| Formula | Case | Theory | Remark | Result |
|---|---|---|---|---|
| non-crystalline Ga-Zn oxide of metal composition Ga:Zn = 1:5 | Zn atom (bonded to 4 O; 3.00 Å from the defect) at an O vacancy holding two H (charge 0; as two H on metals; the missing O was bonded to 4 Zn; nearest metals Zn at 2.0 Å, Zn at 2.1 Å, Zn at 2.4 Å, Zn at 2.8 Å and Zn at 2.9 Å) | LAK on r2SCAN geometries | such values missed their lab check; a learned potential made the glass; includes a lasting rearrangement of the glass; the sign means little, as η is near 1 | ⁶⁷Zn C_Q 12.6 MHz |
| amorphous phase of In-Ga-Zn-O with 2:1:3 cation stoichiometry | Zn atom (bonded to 4 O; 3.95 Å from the defect) at an O vacancy holding one H (charge +1; as H on metal; the missing O was bonded to 3 In and 1 Zn; nearest metals In at 2.0 Å, In at 2.1 Å, Zn at 2.5 Å, In at 2.6 Å and Zn at 3.2 Å) | LAK on r2SCAN geometries | such values missed their lab check; a learned potential made the glass | ⁶⁷Zn C_Q -25.4 MHz |
| amorphous In-Ga-Zn oxide (In:Ga:Zn = 5:1:6) | Zn atom (bonded to 4 O; 3.86 Å from the defect) at an O vacancy (charge +2; the missing O was bonded to 2 In and 2 Zn; nearest metals Zn at 2.2 Å, In at 2.2 Å, Zn at 2.6 Å, In at 2.6 Å and Ga at 3.3 Å) | r2SCAN meta-GGA | such values missed their lab check; a learned potential made the glass | ⁶⁷Zn C_Q 15.4 MHz; ηQ 0.78 |
| non-crystalline In-Zn oxide of metal composition In:Zn = 1:2 | Zn atom (bonded to 4 O at 1.92 to 2.00 Å) (the higher in coupling of 2 such), melt-quench model no. 3, without defects | LAK on r2SCAN geometries | such values missed their lab check; a learned potential made the glass | ⁶⁷Zn C_Q 13.5 MHz |
| amorphous phase of In-Ga-Zn-O with 1:3:2 cation stoichiometry | Zn atom (bonded to 4 O; 3.56 Å from the defect) at an O vacancy (charge +2; the missing O was bonded to 2 In and 1 Ga; nearest metals In at 2.2 Å, Ga at 2.8 Å, In at 3.0 Å, Zn at 3.2 Å and Ga at 3.3 Å) | r2SCAN meta-GGA | such values missed their lab check; a learned potential made the glass | ⁶⁷Zn C_Q 22.5 MHz; ηQ 0.43 |
| amorphous phase of In-Ga-Zn-O with 1:3:6 cation stoichiometry | Zn atom (bonded to 4 O; to 5 O without the defect; 3.78 Å from the defect) at an O vacancy with one H 4.0 Å away (charge -1; as H on metal; the missing O was bonded to 2 Ga and 2 Zn; the metals nearest to the vacant site are Ga at 1.3 Å, Zn at 1.8 Å, Zn at 2.0 Å, Zn at 3.1 Å and Ga at 3.6 Å) | LAK on r2SCAN geometries | such values missed their lab check; a learned potential made the glass; metals trap two of the electrons, and in HSE06 such forms are almost never as stable as charge +1; includes a lasting rearrangement of the glass | ⁶⁷Zn C_Q -13.7 MHz |
| amorphous In-Ga-Zn oxide (In:Ga:Zn = 1:1:4) | Zn atom (bonded to 4 O at 1.88 to 2.04 Å), defect-free, quenched sample 5 | LAK on r2SCAN geometries | such values missed their lab check; a learned potential made the glass | ⁶⁷Zn C_Q -25.8 MHz |
| amorphous InGaZnO4 | Zn atom (bonded to 4 O; 3.75 Å from the defect) at an O vacancy holding one H (charge -1; as H on metal; the missing O was bonded to 2 Ga and 1 Zn; nearest metals Ga at 1.5 Å, Ga at 1.5 Å, Zn at 2.0 Å, Zn at 3.8 Å and In at 3.8 Å) | HSE06 on r2SCAN geometries | such values missed their lab check; a learned potential made the glass; metals trap two of the electrons, and in HSE06 such forms are almost never as stable as charge +1 | ⁶⁷Zn C_Q 26.6 MHz |
| non-crystalline Ga-Zn oxide of metal composition Ga:Zn = 2:1 | Zn atom (with a share of the trapped electrons; neighbours O at 2.01, 2.10 and 2.11 Å; nearest metal Ga at 2.40 Å; 1.58 Å from the defect) at an O vacancy with one H 2.5 Å away (charge -1; as H on metal; the missing O was bonded to 2 Ga and 2 Zn; the metals nearest to the vacant site are Zn at 1.6 Å, Ga at 2.1 Å, Ga at 2.2 Å, Zn at 2.4 Å and Ga at 3.6 Å) | LAK on r2SCAN geometries | such values missed their lab check; a learned potential made the glass; metals trap two of the electrons | ⁶⁷Zn C_Q 24.5 MHz; ηQ 0.48 |
| amorphous In-Zn oxide (In:Zn = 1:1) | Zn atom (bonded to 4 O at 1.90 to 2.03 Å) (the higher in coupling of 2 such), defect-free, quenched sample 5 | r2SCAN with semicore states | such values missed their lab check; a learned potential made the glass | ⁶⁷Zn C_Q 24.7 MHz |
| amorphous In-Ga-Zn oxide (In:Ga:Zn = 1:1:2) | Zn atom (bonded to 4 O; 3.23 Å from the defect) at an O vacancy (charge +2; the missing O was bonded to 2 In and 2 Zn; nearest metals Zn at 2.3 Å, In at 2.3 Å, In at 2.3 Å, Zn at 2.8 Å and Zn at 3.2 Å) | r2SCAN meta-GGA | such values missed their lab check; a learned potential made the glass; the sign means little, as η is near 1 | ⁶⁷Zn C_Q 22.9 MHz; ηQ 0.99 |
| amorphous In-Zn oxide (In:Zn = 1:5) | Zn atom (bonded to 4 O; 3.08 Å from the defect) at an O vacancy with one H 4.0 Å away (charge -1; as H on metal; the missing O was bonded to 4 Zn; the metals nearest to the vacant site are In at 1.9 Å, Zn at 2.0 Å, Zn at 2.0 Å, Zn at 2.0 Å and In at 3.2 Å) | HSE06 on r2SCAN geometries | such values missed their lab check; a learned potential made the glass; it may ionize in a larger cell; metals trap two of the electrons, and in HSE06 such forms are almost never as stable as charge +1 | ⁶⁷Zn C_Q -28.2 MHz |
| non-crystalline Ga-Zn oxide of metal composition Ga:Zn = 1:2 | Zn atom (bonded to 4 O; 2.55 Å from the defect) at interstitial H (charge +1; as a hydroxyl; nearest metals Ga at 2.4 Å, Zn at 2.5 Å, Zn at 2.5 Å, Zn at 2.7 Å and Zn at 2.7 Å) | HSE06 on r2SCAN geometries | such values missed their lab check; a learned potential made the glass; includes a lasting rearrangement of the glass | ⁶⁷Zn C_Q 24.5 MHz |
| amorphous phase of In-Ga-Zn-O with 1:2:1 cation stoichiometry | Zn atom (bonded to 4 O; 2.31 Å from the defect) at interstitial H (charge +1; as a hydroxyl; nearest metals Zn at 2.3 Å, In at 2.4 Å, Ga at 2.6 Å, In at 2.6 Å and Ga at 2.8 Å) | HSE06 on r2SCAN geometries | such values missed their lab check; a learned potential made the glass | ⁶⁷Zn C_Q 27.3 MHz |
| amorphous In-Zn oxide (In:Zn = 1:3) | Zn atom (bonded to 4 O at 1.92 to 1.99 Å) (the higher in coupling of 2 such), defect-free, quenched sample 6 | LAK on r2SCAN geometries | such values missed their lab check; a learned potential made the glass | ⁶⁷Zn C_Q 19.7 MHz |
| non-crystalline Ga-Zn oxide of metal composition Ga:Zn = 1:1 | Zn atom (with a share of the trapped electrons; neighbours O at 1.96, 2.10 and 2.13 Å; nearest metal Ga at 2.59 Å; 1.66 Å from the defect) at an O vacancy (charge 0; the missing O was bonded to 2 Ga and 1 Zn; nearest metals Ga at 1.6 Å, Zn at 1.7 Å, Ga at 2.8 Å, Zn at 3.0 Å and Ga at 3.2 Å) | r2SCAN meta-GGA | such values missed their lab check; a learned potential made the glass | ⁶⁷Zn C_Q 29.2 MHz; ηQ 0.84 |
| non-crystalline In-Zn oxide of metal composition In:Zn = 5:1 | Zn atom (bonded to 4 O; 3.04 Å from the defect) at an O vacancy (charge 0; the missing O was bonded to 3 In; nearest metals In at 1.8 Å, In at 1.9 Å, In at 2.4 Å, Zn at 3.0 Å and In at 3.8 Å) | r2SCAN meta-GGA | such values missed their lab check; a learned potential made the glass | ⁶⁷Zn C_Q -20.4 MHz; ηQ 0.47 |
| amorphous In-Ga-Zn oxide (In:Ga:Zn = 1:4:1) | Zn atom (bonded to 5 O at 1.97 to 2.10 Å), defect-free, quenched sample 7 | LAK on r2SCAN geometries | such values missed their lab check; a learned potential made the glass | ⁶⁷Zn C_Q 10.7 MHz |